Calculated properties

| Crystal | Symmetry | Case | Functional | Remark | Engineering strain corresponding to the ideal tensile strength [%] |
|---|---|---|---|---|---|
| BP | F-43m | in tension along [100], other stresses relaxed | RPBE | not checked against measurements; in r2SCAN an instability sets in before the peak | 35 |
| ZrSi₂ | Cmcm | C49 structure, axes c < a < b, in tension along [010], other stresses relaxed | RPBE | not checked against measurements | 20 |
| In₂O₃ | Ia-3 | bixbyite structure, uniaxial tension along [111], other stresses relaxed | r²SCAN | not checked against measurements; earlier instabilities weren't tested | 13.3 |
| Ti2N | P42/mnm | anti-rutile-type structure, in tension along [100], other stresses relaxed | r²SCAN | not checked against measurements | 30 |